First-principles data

crystal & case & functional & remark & result \\
\hline
Sc-doped polar orthorhombic Hf0.5Zr0.5O2 (Pca2₁) with Sc on 6.25% of cation sites and charge-compensating vacancies on 1.56% of O sites & (111) epitaxial film, -1% biaxial strain, alloy modeled by one Hf15Zr15Sc2O63 SQS, polarization reversal of 32 formula units along the lowest path found without constraints & r2SCAN+rVV10 & not checked against measurements & barrier height for polarization switching 35.4 meV per formula unit \\
polar orthorhombic (space group No. 29) ZrO2 with Si on 6.25% of cation sites, the dopants arranged to fill adjacent cation planes normal to c in turn & uniform P → −P switching, O through the cation planes via Pbcm, unstressed Zr30Si2O64 cell & PBEsol & not checked against measurements & barrier height for polarization switching 148.8 meV per formula unit; energy difference between the reversed and initial states at fixed dopant positions 0.0 meV per formula unit; spontaneous polarisation along c, taken as half the switched charge 72.3 μC cm⁻² \\
polar o-ZrO2 co-doped on the cation sublattice with In (6.25%) and Ta (6.25%) & zero stress, single Zr28In2Ta2O64 SQS cell, homogeneous polarization switching with polar and spacer layers interchanged & r2SCAN+rVV10 & not checked against measurements; another path to the same state is lower & barrier height for polarization switching 86.8 meV per formula unit \\
polar o-Hf0.5Zr0.5O2 co-doped on the cation sublattice with Ga (6.25%) and Ta (6.25%) & zero stress, single Hf14Zr14Ga2Ta2O64 SQS cell, homogeneous polarization switching with polar and spacer layers interchanged & HSE06 on r2SCAN+rVV10 geometries & not checked against measurements; may be too low, as this method's own top may lie elsewhere; another path to the same state is lower & barrier height for polarization switching 24.0 meV per formula unit \\
Ce-doped polar orthorhombic Hf0.5Zr0.5O2 (Pca2₁) with Ce on 3.12% of cation sites & stress-free, single Zr16Hf15CeO64 special quasirandom structure, collective polarization reversal through the Pbcm intermediate with oxygen crossing the cation planes & PBEsol & not checked against measurements & barrier height for polarization switching 150.6 meV per formula unit; energy difference between the reversed and initial states at fixed dopant positions 0.0 meV per formula unit; spontaneous polarisation along c, taken as half the switched charge 67.7 μC cm⁻² \\
Y-doped polar orthorhombic ZrO2 (Pca2₁) with Y on 6.25% of cation sites and charge-compensating vacancies on 1.56% of O sites & unstressed, one Zr30Y2O63 SQS, +P to −P along the lowest unconstrained path located, 32 f.u. switched & PBEsol & not checked against measurements & barrier height for polarization switching 26.8 meV per formula unit \\
polar o-ZrO2 co-doped on the cation sublattice with La (3.12%) and Ta (3.12%) & stress-free, single Zr30LaTaO64 special quasirandom structure, collective polarization reversal through the Pbcm intermediate with oxygen crossing the cation planes & LDA & not checked against measurements & barrier height for polarization switching 127.8 meV per formula unit; energy difference between the reversed and initial states at fixed dopant positions -0.2 meV per formula unit; spontaneous polarisation along c, taken as half the switched charge 66.5 μC cm⁻² \\
wurtzite GaN alloyed with B at 20.8% of the cation sites & unstressed, one Ga38B10N48 SQS, +P to −P along the lowest unconstrained path located, 48 f.u. switched & r²SCAN & not checked against measurements & barrier height for polarization switching 110.7 meV per formula unit \\
La-doped polar orthorhombic Hf0.5Zr0.5O2 (Pca2₁) with La on 6.25% of cation sites and charge-compensating vacancies on 1.56% of O sites & Hf15Zr15La2O63 SQS (one configuration), (001) film strained biaxially by +1%, collective polarization reversal, anions crossing the cation planes, Pbcm-mediated & r²SCAN & not checked against measurements & barrier height for polarization switching 155.7 meV per formula unit; energy difference between the reversed and initial states at fixed dopant positions 6.8 meV per formula unit; spontaneous polarisation along c, taken as half the switched charge 68.6 μC cm⁻² \\
Pca2₁ HfO2 & biaxial strain +2% in the (011) film plane, domain-wall-free polarization switching through the t-phase & PBEsol & not checked against measurements; the tetragonal structure is distorted & barrier height for polarization switching 73.9 meV per formula unit; spontaneous polarisation along c, taken as half the switched charge 48.9 μC cm⁻² \\
polar orthorhombic HfO2 (space group Pca2_1) with compensating V_O on 3.12% of O sites and Al on 12.5% of cation sites, the dopants filling adjacent cation planes normal to the b axis in turn & stress: 0, cell: Hf28Al4O62, polarization switching: homogeneous, path: via tetragonal & HSE06 on r2SCAN+rVV10 geometries & not checked against measurements; the tetragonal structure is distorted & barrier height for polarization switching 68.9 meV per formula unit \\
wurtzite AlN alloyed with Gd at 8.33% of the cation sites & biaxially strained (0%) (0001) film, single Al44Gd4N48 SQS, coherent polarization reversal through the layered hexagonal phase & HSE06 on r2SCAN+rVV10 geometries & not checked against measurements & barrier height for polarization switching 420.5 meV per formula unit \\
wurtzite Ga0.75Sc0.25N alloyed with La at 4.17% of the cation sites & fully relaxed, one Ga34Sc12La2N48 SQS, uniform switching through the layered hexagonal (P6_3/mmc) structure & LDA & not checked against measurements & barrier height for polarization switching 247.1 meV per formula unit; energy difference between the reversed and initial states at fixed dopant positions 7.0 meV per formula unit; spontaneous polarisation along c, taken as half the switched charge 119.2 μC cm⁻² \\
wurtzite Ga0.75Sc0.25N doped with O (6.25% of anion sites), charge-compensated by cation vacancies (2.08% of cation sites) & fully relaxed, one Ga35Sc12N45O3 SQS, uniform switching through the layered hexagonal (P6_3/mmc) structure & r²SCAN & not checked against measurements & barrier height for polarization switching 254.8 meV per formula unit; energy difference between the reversed and initial states at fixed dopant positions 10.7 meV per formula unit \\
polar orthorhombic (Pca21) HfO2 with Al on 6.25% of the cation sites, Ti on 3.12% of the cation sites and compensating vacancies on 1.56% of the O sites & stress-free, one quasi-random Hf29Al2TiO63 cell, lowest unconstrained path found for polarization reversal in 32 formula units & r2SCAN+rVV10 & not checked against measurements; the saddle is unconfirmed & barrier height for polarization switching 34.9 meV per formula unit \\
Ba-doped polar orthorhombic HfO2 (Pca2₁) with Ba on 3.12% of cation sites and charge-compensating vacancies on 1.56% of O sites & uniform switching with polar-spacer interchange, (111) film, ε_biax = +1%, one quasirandom Hf31BaO63 cell & r2SCAN+rVV10 & not checked against measurements & barrier height for polarization switching 83.2 meV per formula unit; energy difference between the reversed and initial states at fixed dopant positions 24.9 meV per formula unit; spontaneous polarisation along c, taken as half the switched charge 47.7 μC cm⁻²; out-of-plane Ps 27.4 μC cm⁻² \\
polar o-ZrO2 co-doped on the cation sublattice with Ga (3.12%) and Nb (3.12%) & zero stress, single Zr30GaNbO64 SQS cell, homogeneous polarization switching with polar and spacer layers interchanged & HSE06 on r2SCAN+rVV10 geometries & not checked against measurements; the band's highest image may be no saddle; may be too low, as this method's own top may lie elsewhere; another path to the same state is lower & barrier height for polarization switching 23.7 meV per formula unit \\
wurtzite GaN with Zn on 4.17% of the cation sites and Zr on 4.17% of the cation sites & stress-free, one quasi-random Ga44Zn2Zr2N48 cell, lowest unconstrained path found for polarization reversal in 48 formula units & LDA & not checked against measurements & barrier height for polarization switching 116.9 meV per formula unit \\
wurtzite GaN alloyed with Y at 8.33% of the cation sites & biaxially strained (+3%) (0001) film, single Ga44Y4N48 SQS, coherent polarization reversal through the layered hexagonal phase & LDA & not checked against measurements & barrier height for polarization switching 366.9 meV per formula unit; energy difference between the reversed and initial states at fixed dopant positions 0.3 meV per formula unit \\
Cd-doped polar orthorhombic ZrO2 (Pca2₁) with Cd on 3.12% of cation sites and charge-compensating vacancies on 1.56% of O sites & zero stress, single Zr31CdO63 SQS cell, homogeneous polarization switching with polar and spacer layers interchanged & r²SCAN & not checked against measurements & barrier height for polarization switching 40.4 meV per formula unit; energy difference between the reversed and initial states at fixed dopant positions 15.5 meV per formula unit; spontaneous polarisation along c, taken as half the switched charge 48.2 μC cm⁻² \\
Ge-doped polar orthorhombic Hf0.5Zr0.5O2 (Pca2₁) with Ge on 6.25% of cation sites & (111)-oriented film at -2% epitaxial strain, biaxial, one Hf15Zr15Ge2O64 special quasirandom structure, uniform switching through the t-phase & r2SCAN+rVV10 & not checked against measurements; the path passes a structure below both polar states; the tetragonal structure is distorted & barrier height for polarization switching 18.1 meV per formula unit \\
wurtzite GaN alloyed with Y at 33.3% of the cation sites & (0001) epitaxial film, -2% biaxial strain, alloy modeled by one Ga32Y16N48 SQS, polarization reversal of 48 formula units along the lowest path found without constraints & HSE06 on r2SCAN+rVV10 geometries & not checked against measurements & barrier height for polarization switching 41.1 meV per formula unit \\
In-doped polar orthorhombic Hf0.5Zr0.5O2 (Pca2₁) with In on 18.8% of cation sites and charge-compensating vacancies on 4.69% of O sites & zero stress, single Hf13Zr13In6O61 SQS cell, homogeneous polarization switching with polar and spacer layers interchanged & r²SCAN & not checked against measurements; the polar phase is strongly distorted; a more distorted form of the stress-free polar phase is lower & barrier height for polarization switching 35.6 meV per formula unit; energy difference between the reversed and initial states at fixed dopant positions 35.2 meV per formula unit; spontaneous polarisation along c, taken as half the switched charge 37.1 μC cm⁻² \\
polar orthorhombic (Pca21) ZrO2 & (111) film at +3% biaxial strain, uniform polarization reversal through the tetragonal structure & r2SCAN+rVV10 & not checked against measurements; the tetragonal structure is no minimum here, so the path may pass by others & barrier height for polarization switching 16.2 meV per formula unit; spontaneous polarisation along c, taken as half the switched charge 42.5 μC cm⁻²; out-of-plane Ps 23.9 μC cm⁻² \\
polar orthorhombic (Pca21) Hf0.5Zr0.5O2 with Ti on 6.25% of the cation sites & (111) film at +1% biaxial strain, one quasi-random Hf15Zr15Ti2O64 cell, lowest unconstrained path found for polarization reversal in 32 formula units & PBEsol & not checked against measurements & barrier height for polarization switching 45.2 meV per formula unit \\
wurtzite AlN alloyed with Gd at 8.33% of the cation sites & fully relaxed, one Al44Gd4N48 SQS, uniform switching through the layered hexagonal (P6_3/mmc) structure & PBEsol & not checked against measurements & barrier height for polarization switching 193.2 meV per formula unit; energy difference between the reversed and initial states at fixed dopant positions 0.6 meV per formula unit \\
wurtzite AlN with Sc on 16.7% of the cation sites, with the dopants confined to every second basal plane & stress-free, Al40Sc8N48 cell, uniform polarization reversal through the layered hexagonal structure & r2SCAN+rVV10 & not checked against measurements & barrier height for polarization switching 158.1 meV per formula unit; energy difference between the reversed and initial states at fixed dopant positions 0.0 meV per formula unit \\
wurtzite AlN alloyed with Ca and Si at 12.5% and 12.5% of the cation sites, respectively & unstressed, one Al36Ca6Si6N48 SQS, +P to −P along the lowest unconstrained path located, 48 f.u. switched & LDA & not checked against measurements & barrier height for polarization switching 70.9 meV per formula unit \\
wurtzite AlN doped with B (8.33% of all cation sites), with the dopants filling adjacent c-planes in sequence & no applied stress, Al44B4N48 supercell, polarity inversion in 48 f.u. via the lowest-energy unconstrained route found & HSE06 on r2SCAN+rVV10 geometries & not checked against measurements & barrier height for polarization switching 84.0 meV per formula unit \\
polar o-HfO2 co-doped on the cation sublattice with Ga (12.5%) and Ta (12.5%) & stress-free, single Hf24Ga4Ta4O64 special quasirandom structure, collective polarization reversal through the Pbcm intermediate with oxygen crossing the cation planes & r2SCAN+rVV10 & not checked against measurements & barrier height for polarization switching 147.2 meV per formula unit; energy difference between the reversed and initial states at fixed dopant positions 1.9 meV per formula unit; spontaneous polarisation along c, taken as half the switched charge 78.8 μC cm⁻² \\
polar orthorhombic (Pca21) ZrO2 with Nd on 6.25% of the cation sites and compensating vacancies on 1.56% of the O sites & stress-free, one quasi-random Zr30Nd2O63 cell, uniform polarization reversal through the tetragonal structure & PBEsol & not checked against measurements & barrier height for polarization switching 37.6 meV per formula unit; energy difference between the reversed and initial states at fixed dopant positions 26.6 meV per formula unit; spontaneous polarisation along c, taken as half the switched charge 47.6 μC cm⁻² \\
polar orthorhombic (Pca21) Hf0.5Zr0.5O2 with La on 6.25% of the cation sites, Si on 3.12% of the cation sites and compensating vacancies on 1.56% of the O sites & stress-free, one quasi-random Zr15Hf14La2SiO63 cell, uniform polarization reversal with oxygen crossing the cation planes, through Pbcm & LDA & not checked against measurements; includes an atom's hop to another site & barrier height for polarization switching 126.9 meV per formula unit; energy difference between the reversed and initial states at fixed dopant positions -0.8 meV per formula unit; spontaneous polarisation along c, taken as half the switched charge 72.6 μC cm⁻² \\